Computed values

When VSrNaS₄ (#11) is calculated with DFT-r2SCAN, the E_form is -1.49 eV per atom.
When Ni₃As₂ (trinickel diarsenide) (#12) is calculated with DFT-r2SCAN, the E_form is -0.21 eV per atom.
We ran DFT-r2SCAN on TaCrLa₂N₅ (#4) and found that its E_form is -1.32 eV per atom.
We ran DFT-r2SCAN on SrCu5Ga7 (Imm2) and found that its E_form is -0.20 eV per atom.
When GaAg₂GeTe₄ (#82) is calculated with r2SCAN+rVV10, the E_form is -0.11 eV per atom.
When Ga₂Ag₆Mg (#12) is calculated with DFT-r2SCAN, the E_form is -0.04 eV per atom.
When NaLiCO₃ (lithium sodium carbonate) (#1) is calculated with DFT-r2SCAN, the E_form is -1.95 eV per atom.
When Cs2AgPdF6 (Fm-3m) is calculated with DFT-r2SCAN, the E_form is -2.14 eV per atom.
When Co₂TlBr₆ (#15) is calculated with r2SCAN+U+rVV10, the E_form is -0.59 eV per atom.
We ran DFT-r2SCAN on Zn2Ge (Fm-3m) and found that its E_form is 0.08 eV per atom.
We ran r2SCAN+rVV10 on C₆H₁₀N₄ (#14) and found that its E_form is -0.07 eV per atom.
We ran DFT-r2SCAN on TiNb(PO₄)₃ (niobium titanium phosphate) (#161) and found that its E_form is -2.71 eV per atom.